Calculated properties

reaction 3 Ir(CH2CHCH2)(CO)3(g) + 5/2 Si2H6(g) → Ir3Si5(s) + 3 CH3CHCH2(g) + 9 CO(g) + 6 H2(g); RPBE//rev-vdW-DF2 (remark: this method missed its lab check, putting depositions too far uphill); ΔE_elec of reaction: -1.32 eV; reaction free energy at 200 °C with each gas at 1 bar: -9.27 eV; reaction free energy at 300 °C with each gas at 1 bar: -10.81 eV; reaction free energy at 400 °C with each gas at 1 bar: -12.34 eV
reaction Rh(C2H4)2(acac)(g) → Rh(s) + CH2CO(g) + 2 C2H4(g) + C2H2(g) + CO(g) + 3/2 H2(g), acac: acetylacetonate; RPBE//rev-vdW-DF2 (remark: this method missed its lab check, putting depositions too far uphill); ΔE_elec of reaction: 4.78 eV; reaction free energy at 200 °C with each gas at 1 bar: 0.10 eV; reaction free energy at 300 °C with each gas at 1 bar: -0.73 eV; reaction free energy at 400 °C with each gas at 1 bar: -1.56 eV
reaction Pt(CH2CHCH2)2(g) + 2 SiH3Cl(g) → PtSi(s) + 2 CH3CHCH2(g) + SiCl2(g) + 2 H2(g); optB88-vdW//rev-vdW-DF2 (remark: this method missed its lab check, putting depositions too far uphill); ΔE_elec of reaction: -2.00 eV; reaction free energy at 200 °C with each gas at 1 bar: -3.36 eV; reaction free energy at 300 °C with each gas at 1 bar: -3.65 eV; reaction free energy at 400 °C with each gas at 1 bar: -3.93 eV
the reaction MoCl4(g) + 2 CH3CH(CH3)OH(g) → Mo(s) + 2 CH3C(CH3)O(g) + 4 HCl(g); rev-vdW-DF2 (remark: this method missed its lab check, putting depositions too far uphill); ΔE_elec of reaction: 1.93 eV; reaction free energy at 200 °C with each gas at 1 bar: -0.52 eV; reaction free energy at 300 °C with each gas at 1 bar: -0.94 eV; reaction free energy at 400 °C with each gas at 1 bar: -1.35 eV
reaction WOCl4(g) + 5 SiH2I2(g) → WSi2(s) + 2 SiCl2(g) + SiO(g) + 10 HI(g); r²SCAN+rVV10//rev-vdW-DF2 (remark: this method missed its lab check, putting depositions too far uphill); ΔE_elec of reaction: 8.81 eV; reaction free energy at 200 °C with each gas at 1 bar: 3.91 eV; reaction free energy at 300 °C with each gas at 1 bar: 3.01 eV; reaction free energy at 400 °C with each gas at 1 bar: 2.11 eV
reaction Ir(acac)3(g) + 9 (CH3)2NNH2(g) → Ir(s) + 9 CH3NCH2(g) + 9 HCN(g) + 6 CO(g) + 39/2 H2(g), acac: acetylacetonate; RPBE//rev-vdW-DF2 (remark: this method missed its lab check, putting depositions too far uphill); ΔE_elec of reaction: 19.56 eV; reaction free energy at 200 °C with each gas at 1 bar: -9.51 eV; reaction free energy at 300 °C with each gas at 1 bar: -14.36 eV; reaction free energy at 400 °C with each gas at 1 bar: -19.25 eV
reaction RuF5(g) + 5/2 H2(g) → Ru(s) + 5 HF(g); r²SCAN+rVV10//rev-vdW-DF2 (remark: this method missed its lab check, putting depositions too far uphill); ΔE_elec of reaction: -4.05 eV; reaction free energy at 200 °C with each gas at 1 bar: -4.72 eV; reaction free energy at 300 °C with each gas at 1 bar: -4.93 eV; reaction free energy at 400 °C with each gas at 1 bar: -5.13 eV
reaction Co(acac)2(g) + 2 Al(CH3)2Cl(g) → CoAl(s) + 1/2 AlCl3(g) + 1/2 AlCl(g) + 7/2 C2H4(g) + 4 CO(g) + 3 CH4(g), acac: acetylacetonate; RPBE//rev-vdW-DF2 (remark: this method missed its lab check, putting depositions too far uphill); ΔE_elec of reaction: 3.42 eV; reaction free energy at 200 °C with each gas at 1 bar: -2.79 eV; reaction free energy at 300 °C with each gas at 1 bar: -3.96 eV; reaction free energy at 400 °C with each gas at 1 bar: -5.11 eV
the reaction Mo(N(CH3)2)4(g) + Si2H6(g) → MoSi2(s) + 4 HN(CH3)2(g) + H2(g); r²SCAN+rVV10//rev-vdW-DF2 (remark: this method missed its lab check, putting depositions too far uphill); ΔE_elec of reaction: -3.75 eV; reaction free energy at 200 °C with each gas at 1 bar: -5.31 eV; reaction free energy at 300 °C with each gas at 1 bar: -5.69 eV; reaction free energy at 400 °C with each gas at 1 bar: -6.06 eV
reaction Ni(acac)2(g) + 2 SiH2I2(g) → NiSi2(s) + 3 C2H2(g) + 4 CO(g) + 4 H2(g) + 4 HI(g), acac: acetylacetonate; RPBE//rev-vdW-DF2 (remark: this method missed its lab check, putting depositions too far uphill); ΔE_elec of reaction: 13.12 eV; reaction free energy at 200 °C with each gas at 1 bar: 3.42 eV; reaction free energy at 300 °C with each gas at 1 bar: 1.72 eV; reaction free energy at 400 °C with each gas at 1 bar: 0.02 eV
reaction Ti(N(CH3)2)2Cl2(g) + 11/3 [Al(CH3)2Cl]2(g) + 9/2 H2(g) → Al3Ti(s) + 11/3 Al(CH3)Cl2(g) + 2/3 AlCl3(g) + 2 CH3NCH2(g) + 11 CH4(g); optB88-vdW//rev-vdW-DF2 (remark: this method missed its lab check, putting depositions too far uphill); ΔE_elec of reaction: 1.43 eV; reaction free energy at 200 °C with each gas at 1 bar: -3.22 eV; reaction free energy at 300 °C with each gas at 1 bar: -4.24 eV; reaction free energy at 400 °C with each gas at 1 bar: -5.22 eV
reaction 1/2 [NiCl2]2(g) + 3/2 SiH4(g) → NiSi(s) + 1/2 SiCl4(g) + 3 H2(g); r²SCAN+rVV10//rev-vdW-DF2 (remark: this method missed its lab check, putting depositions too far uphill); ΔE_elec of reaction: -3.33 eV; reaction free energy at 200 °C with each gas at 1 bar: -3.88 eV; reaction free energy at 300 °C with each gas at 1 bar: -3.98 eV; reaction free energy at 400 °C with each gas at 1 bar: -4.08 eV
reaction ScCp3(g) + 5/2 [AlI3]2(g) + 8 H2(g) → Al3Sc(s) + 2 AlCp(g) + CpH(g) + 15 HI(g); rev-vdW-DF2 (remark: this method missed its lab check, putting depositions too far uphill); ΔE_elec of reaction: 18.94 eV; reaction free energy at 200 °C with each gas at 1 bar: 13.51 eV; reaction free energy at 300 °C with each gas at 1 bar: 12.50 eV; reaction free energy at 400 °C with each gas at 1 bar: 11.51 eV
reaction 8 Al(CH3CH(CH2)CH3)3(g) + TaCl5(g) → Al3Ta(s) + 5 Al(CH3CH(CH2)CH3)2Cl(g) + 14 CH3C(CH2)CH3(g) + 7 H2(g); RPBE//rev-vdW-DF2 (remark: this method missed its lab check, putting depositions too far uphill); ΔE_elec of reaction: 3.00 eV; reaction free energy at 200 °C with each gas at 1 bar: -11.15 eV; reaction free energy at 300 °C with each gas at 1 bar: -13.68 eV; reaction free energy at 400 °C with each gas at 1 bar: -16.21 eV
reaction NbCl5(g) + 2 SiCl4(g) + 13/2 H2(g) → NbSi2(s) + 13 HCl(g); optB88-vdW//rev-vdW-DF2 (remark: this method missed its lab check, putting depositions too far uphill); ΔE_elec of reaction: 8.77 eV; reaction free energy at 200 °C with each gas at 1 bar: 6.15 eV; reaction free energy at 300 °C with each gas at 1 bar: 5.60 eV; reaction free energy at 400 °C with each gas at 1 bar: 5.06 eV